cubic CsPbBr3 (space group Pm-3m), under uniaxial strain of +3% in the [110] direction, other dimensions fixed
functional: PBE+D3(BJ)
strain energy per atom: 3.632 meV per atom
uniaxial stress (+ tensile, − compressive): 0.897 GPa

L12 FeNi3 (space group Pm-3m), uniaxial [001] strain of +0.5%
functional: WC
remark: doubtful: it includes the strain energy of another functional's geometry
strain energy per atom: 0.100 meV per atom